Calculated properties

| Compound | Space group | Theory | Result |
|---|---|---|---|
| monoclinic SnInTe$_3$ | C2/m | r2SCAN+rVV10 | orbital-resolved DOS at E$_F$ for In 5s (eV⁻¹ per In atom) 0.041; orbital-resolved DOS at E$_F$ for In 5p (eV⁻¹ per In atom) 0.069; orbital-resolved DOS at E$_F$ for Sn 5s (eV⁻¹ per Sn atom) 0.23; orbital-resolved DOS at E$_F$ for Sn 5p (eV⁻¹ per Sn atom) 0.071; orbital-resolved DOS at E$_F$ for Te 5s (eV⁻¹ per Te atom) 0.007; orbital-resolved DOS at E$_F$ for Te 5p (eV⁻¹ per Te atom) 0.30 |
| tetragonal GaFeIr$_2$ | I4/mmm | r2SCAN | orbital-resolved DOS at E$_F$ for Ir 5d (eV⁻¹ per Ir atom) 0.38; orbital-resolved DOS at E$_F$ for Fe 3d (eV⁻¹ per Fe atom) 0.71; orbital-resolved DOS at E$_F$ for Ga 4s (eV⁻¹ per Ga atom) 0.019; orbital-resolved DOS at E$_F$ for Ga 4p (eV⁻¹ per Ga atom) 0.11 |
| tetragonal Ni$_4$Y$_2$GeAs$_3$ | P$\bar{4}$m2 | r2SCAN | orbital-resolved DOS at E$_F$ for Y 4d (eV⁻¹ per Y atom) 0.39; orbital-resolved DOS at E$_F$ for Ni 3d (eV⁻¹ per Ni atom) 0.54; orbital-resolved DOS at E$_F$ for Ge 4s (eV⁻¹ per Ge atom) 0.10; orbital-resolved DOS at E$_F$ for Ge 4p (eV⁻¹ per Ge atom) 0.24; orbital-resolved DOS at E$_F$ for As 4s (eV⁻¹ per As atom) 0.044; orbital-resolved DOS at E$_F$ for As 4p (eV⁻¹ per As atom) 0.28 |
| monoclinic Ru$_2$Sr$_2$Ge$_2$N | C2/m | r2SCAN | orbital-resolved DOS at E$_F$ for Sr 4d (eV⁻¹ per Sr atom) 0.28; orbital-resolved DOS at E$_F$ for Ru 4d (eV⁻¹ per Ru atom) 0.63; orbital-resolved DOS at E$_F$ for Ge 4s (eV⁻¹ per Ge atom) 0.020; orbital-resolved DOS at E$_F$ for Ge 4p (eV⁻¹ per Ge atom) 0.26; orbital-resolved DOS at E$_F$ for N 2p (eV⁻¹ per N atom) 0.24 |
| Ba2MgSn7 | P-4m2 | r2SCAN | orbital-resolved DOS at E$_F$ for Ba 5d (eV⁻¹ per Ba atom) 0.44; orbital-resolved DOS at E$_F$ for Sn 5s (eV⁻¹ per Sn atom) 0.090; orbital-resolved DOS at E$_F$ for Sn 5p (eV⁻¹ per Sn atom) 0.28 |
| Mo2NiPd6 | Fmmm | r2SCAN | orbital-resolved DOS at E$_F$ for Mo 4d (eV⁻¹ per Mo atom) 1.33; orbital-resolved DOS at E$_F$ for Ni 3d (eV⁻¹ per Ni atom) 1.19; orbital-resolved DOS at E$_F$ for Pd 4d (eV⁻¹ per Pd atom) 0.47 |
| tetragonal Ni$_2$As | P4/nmm | r2SCAN | orbital-resolved DOS at E$_F$ for Ni 3d (eV⁻¹ per Ni atom) 0.95; orbital-resolved DOS at E$_F$ for As 4s (eV⁻¹ per As atom) 0.078; orbital-resolved DOS at E$_F$ for As 4p (eV⁻¹ per As atom) 0.57 |
| Ce2PtP2O | C2/m | r2SCAN | orbital-resolved DOS at E$_F$ for Ce 5d (eV⁻¹ per Ce atom) 0.18; orbital-resolved DOS at E$_F$ for Ce 4f (eV⁻¹ per Ce atom) 2.45; orbital-resolved DOS at E$_F$ for Pt 5d (eV⁻¹ per Pt atom) 0.16; orbital-resolved DOS at E$_F$ for P 3p (eV⁻¹ per P atom) 0.13; orbital-resolved DOS at E$_F$ for O 2p (eV⁻¹ per O atom) 0.017 |
| monoclinic Zn$_2$Y$_3$Si$_4$ | C2/m | r2SCAN | orbital-resolved DOS at E$_F$ for Y 4d (eV⁻¹ per Y atom) 0.51; orbital-resolved DOS at E$_F$ for Zn 3d (eV⁻¹ per Zn atom) 0.009; orbital-resolved DOS at E$_F$ for Si 3p (eV⁻¹ per Si atom) 0.092 |
| monoclinic Ga$_3$AgY$_2$ | Cm | r2SCAN | orbital-resolved DOS at E$_F$ for Y 4d (eV⁻¹ per Y atom) 0.80; orbital-resolved DOS at E$_F$ for Ag 4d (eV⁻¹ per Ag atom) 0.065; orbital-resolved DOS at E$_F$ for Ga 4s (eV⁻¹ per Ga atom) 0.021; orbital-resolved DOS at E$_F$ for Ga 4p (eV⁻¹ per Ga atom) 0.24 |
| orthorhombic Bi$_5$Ca$_2$Sr$_4$ | Ibam | r2SCAN+rVV10 | orbital-resolved DOS at E$_F$ for Sr 4d (eV⁻¹ per Sr atom) 0.19; orbital-resolved DOS at E$_F$ for Ca 3d (eV⁻¹ per Ca atom) 0.14; orbital-resolved DOS at E$_F$ for Bi 6s (eV⁻¹ per Bi atom) 0.009; orbital-resolved DOS at E$_F$ for Bi 6p (eV⁻¹ per Bi atom) 0.51 |
| orthorhombic Mo$_5$V$_6$Si | Immm | r2SCAN | orbital-resolved DOS at E$_F$ for V 3d (eV⁻¹ per V atom) 0.66; orbital-resolved DOS at E$_F$ for Mo 4d (eV⁻¹ per Mo atom) 0.34; orbital-resolved DOS at E$_F$ for Si 3p (eV⁻¹ per Si atom) 0.20 |
| CeRhAsN | P4/nmm | r2SCAN | orbital-resolved DOS at E$_F$ for Ce 5d (eV⁻¹ per Ce atom) 0.15; orbital-resolved DOS at E$_F$ for Ce 4f (eV⁻¹ per Ce atom) 1.08; orbital-resolved DOS at E$_F$ for Rh 4d (eV⁻¹ per Rh atom) 0.72; orbital-resolved DOS at E$_F$ for As 4s (eV⁻¹ per As atom) 0.006; orbital-resolved DOS at E$_F$ for As 4p (eV⁻¹ per As atom) 0.40; orbital-resolved DOS at E$_F$ for N 2p (eV⁻¹ per N atom) 0.034 |
| tetragonal PdMnNb$_2$ | P4/mmm | r2SCAN | orbital-resolved DOS at E$_F$ for Nb 4d (eV⁻¹ per Nb atom) 0.61; orbital-resolved DOS at E$_F$ for Mn 3d (eV⁻¹ per Mn atom) 0.22; orbital-resolved DOS at E$_F$ for Pd 4d (eV⁻¹ per Pd atom) 0.12 |
| La2YMg3Ir2Pt | Amm2 | r2SCAN | orbital-resolved DOS at E$_F$ for La 5d (eV⁻¹ per La atom) 0.77; orbital-resolved DOS at E$_F$ for La 4f (eV⁻¹ per La atom) 0.083; orbital-resolved DOS at E$_F$ for Y 4d (eV⁻¹ per Y atom) 0.70; orbital-resolved DOS at E$_F$ for Ir 5d (eV⁻¹ per Ir atom) 0.27; orbital-resolved DOS at E$_F$ for Pt 5d (eV⁻¹ per Pt atom) 0.11 |
| tetragonal Ti$_4$N$_5$ | I4/m | r2SCAN | orbital-resolved DOS at E$_F$ for Ti 3d (eV⁻¹ per Ti atom) 0.40; orbital-resolved DOS at E$_F$ for N 2p (eV⁻¹ per N atom) 0.075 |
| orthorhombic Ba$_3$As$_4$P | Pnma | r2SCAN+rVV10 | orbital-resolved DOS at E$_F$ for Ba 5d (eV⁻¹ per Ba atom) 0.041; orbital-resolved DOS at E$_F$ for As 4s (eV⁻¹ per As atom) 0.006; orbital-resolved DOS at E$_F$ for As 4p (eV⁻¹ per As atom) 0.11; orbital-resolved DOS at E$_F$ for P 3p (eV⁻¹ per P atom) 0.12 |
| orthorhombic In$_6$Cu$_6$Zr | Immm | r2SCAN | orbital-resolved DOS at E$_F$ for Zr 4d (eV⁻¹ per Zr atom) 0.92; orbital-resolved DOS at E$_F$ for Cu 3d (eV⁻¹ per Cu atom) 0.059; orbital-resolved DOS at E$_F$ for In 5s (eV⁻¹ per In atom) 0.036; orbital-resolved DOS at E$_F$ for In 5p (eV⁻¹ per In atom) 0.22 |
| tetragonal Rh$_9$Co$_2$Cr | P4/mmm | r2SCAN | orbital-resolved DOS at E$_F$ for Cr 3d (eV⁻¹ per Cr atom) 0.71; orbital-resolved DOS at E$_F$ for Co 3d (eV⁻¹ per Co atom) 0.95; orbital-resolved DOS at E$_F$ for Rh 4d (eV⁻¹ per Rh atom) 0.79 |
| orthorhombic Zn$_3$CuTi$_2$ | Fmmm | r2SCAN | orbital-resolved DOS at E$_F$ for Ti 3d (eV⁻¹ per Ti atom) 0.91; orbital-resolved DOS at E$_F$ for Cu 3d (eV⁻¹ per Cu atom) 0.095; orbital-resolved DOS at E$_F$ for Zn 3d (eV⁻¹ per Zn atom) 0.013 |
| ScNbH4 | P4/mmm | r2SCAN | orbital-resolved DOS at E$_F$ for Sc 3d (eV⁻¹ per Sc atom) 0.45; orbital-resolved DOS at E$_F$ for Nb 4d (eV⁻¹ per Nb atom) 1.13; orbital-resolved DOS at E$_F$ for H 1s (eV⁻¹ per H atom) 0.004 |
| fcc NbH$_2$ | - | r2SCAN | orbital-resolved DOS at E$_F$ for Nb 4d (eV⁻¹ per Nb atom) 0.90; orbital-resolved DOS at E$_F$ for H 1s (eV⁻¹ per H atom) 0.006 |
| UAsSe | P4/nmm | r2SCAN | orbital-resolved DOS at E$_F$ for U 6d (eV⁻¹ per U atom) 0.11; orbital-resolved DOS at E$_F$ for U 5f (eV⁻¹ per U atom) 1.23; orbital-resolved DOS at E$_F$ for As 4s (eV⁻¹ per As atom) 0.025; orbital-resolved DOS at E$_F$ for As 4p (eV⁻¹ per As atom) 0.21; orbital-resolved DOS at E$_F$ for Se 4p (eV⁻¹ per Se atom) 0.050 |
| orthorhombic Sn$_2$Al$_2$Y$_3$ | Immm | r2SCAN | orbital-resolved DOS at E$_F$ for Y 4d (eV⁻¹ per Y atom) 1.01; orbital-resolved DOS at E$_F$ for Al 3p (eV⁻¹ per Al atom) 0.25; orbital-resolved DOS at E$_F$ for Sn 5s (eV⁻¹ per Sn atom) 0.009; orbital-resolved DOS at E$_F$ for Sn 5p (eV⁻¹ per Sn atom) 0.16 |